First-principles data

Calculations on LaIr2Al10 (Cmcm, orthorhombic) with r2SCAN yield an EFG asymmetry (La) of 0.23, a zz component of the Ir electric-field-gradient tensor in its principal axis system of 5.19 ×10²¹ V/m² and an EFG asymmetry (Ir) of 0.50.
With r2SCAN, we obtain for LaAu4Ge (Cmcm, orthorhombic) an EFG asymmetry (La) of 0.50.
With r2SCAN, we obtain for La2Mg4CoPt (Amm2) an EFG asymmetry (Co) of 0.46, a zz component of the Pt electric-field-gradient tensor in its principal axis system of 31.8 ×10²¹ V/m² and an EFG asymmetry (Pt) of 0.57.
Calculations on Ni2Pt2Cu (Immm, orthorhombic) with r2SCAN yield an EFG asymmetry (Ni) of 0.29, a zz component of the Pt electric-field-gradient tensor in its principal axis system of 3.75 ×10²¹ V/m² and an EFG asymmetry (Pt) of 0.80.
With r2SCAN, we obtain for Nb2FeAu (P4/mmm, tetragonal) an EFG asymmetry (Nb) of 0.23.
Calculations on the 121Sb Mössbauer spectrum of BiSbTe (Pnma, orthorhombic) with r2SCAN+rVV10 yield an EFG asymmetry (Sb) of 0.09.
Calculations on Pd4AgAu (Cmmm, orthorhombic) with r2SCAN yield an EFG asymmetry (Ag) of 0.23, a zz component of the Au electric-field-gradient tensor in its principal axis system of -3.00 ×10²¹ V/m², an EFG asymmetry (Au) of 0.63, a magnitude of C_Q(Au) of 39.7 MHz and a highest-frequency Au NQR line of 21.1 MHz.
Calculations on La2MnPt4Sb3 (P-4m2, tetragonal) with r2SCAN yield an EFG asymmetry (La) of 0.07.
With r2SCAN, we obtain for HfPt2Au (Pmmn, orthorhombic) an EFG asymmetry (Hf) of 0.17, a zz component of the Pt electric-field-gradient tensor in its principal axis system of -6.20 ×10²¹ V/m² and an EFG asymmetry (Pt) of 0.03.
Calculations on RhPt2Cu8 (C2/m, monoclinic) with r2SCAN yield an EFG asymmetry (Rh) of 0.40, a zz component of the Pt electric-field-gradient tensor in its principal axis system of 6.70 ×10²¹ V/m² and an EFG asymmetry (Pt) of 0.06.
Calculations on LaPdAu (P-62m, hexagonal) with r2SCAN yield an EFG asymmetry (La) of 0.10, a zz component of the Au electric-field-gradient tensor in its principal axis system of 14.6 ×10²¹ V/m² and an EFG asymmetry (Au) of 0.89.
With r2SCAN, we obtain for ZrPd4Pt (Cmmm) an EFG asymmetry (Zr) of 0.04, a zz component of the Pt electric-field-gradient tensor in its principal axis system of -20.4 ×10²¹ V/m² and an EFG asymmetry (Pt) of 0.16.
Calculations on ZrAuInGa (Pmmm, orthorhombic) with r2SCAN yield an EFG asymmetry (Zr) of 0.12, a zz component of the Au electric-field-gradient tensor in its principal axis system of 17.0 ×10²¹ V/m² and an EFG asymmetry (Au) of 0.03.
With r2SCAN, we obtain for Ba2Pt2Ge (C2/c, monoclinic) an EFG asymmetry (Ge) of 0.01.
Calculations on Rb4KHg3F12 (Im-3m, cubic) with r2SCAN yield an EFG asymmetry (Hg) of 0.00, a magnitude of C_Q(Hg) of 124 MHz and a highest-frequency Hg NQR line of 62.2 MHz.
Calculations on BaRuO4F (P-1, triclinic) with r2SCAN yield an EFG asymmetry (Ru) of 0.19.